Computed values

crystal & space group & system & theory & result \\
\hline
tetragonal MnNiP & P4/nmm & - & WC & energy of formation -0.57 eV per atom \\
Pd6HfGe4 & P-6m2 & - & r2SCAN & density 10.53 g/cm³; mean distance to the nearest neighbour 2.535 Å; lattice constant a 7.546 Å; lattice constant c 3.544 Å; mean distance from the Pd site to its first shell of neighbours 2.711 Å \\
orthorhombic IrRu5 & Cmmm & -3% (001) biaxial strain & r2SCAN & lattice constant a 3.687 Å; lattice constant b 11.05 Å; lattice constant c 3.907 Å; density 14.55 g/cm³; mean distance to the nearest neighbour 2.597 Å; shortest distance from Ru to its first shell of neighbours 2.582 Å \\
Ga7As3Sb4 & R3 & - & PET-MAD-S 1.6 (machine-learned potential) & energy of formation -0.31 eV per atom \\